Computed values

crystal; space group; functional; remark; highest phonon wavenumber at q = 0 (without LO–TO splitting) [cm⁻¹]
KNa2POS3; Cm; SevenNet-l3i5 (machine-learned potential); without LO-TO splitting; 958